Simulation summary

hexagonal SrPd6Ge4 (P-6m2) / DFT-r2SCAN / bulk modulus: 136 GPa
orthorhombic La4Ni3Ga (Pmm2) / DFT-r2SCAN / reflectance (450 nm): 58 % / reflectance (550 nm): 56 % / reflectance (633 nm): 56 % / reflectance (650 nm): 57 %
monoclinic Li2SrNpCl8 (P2/m) / r²SCAN+U / energy of formation: -2.22 eV per atom
CrIrGa2 (Fm-3m) / DFT-r2SCAN / calculated band gap with spin-orbit coupling: 0.00 eV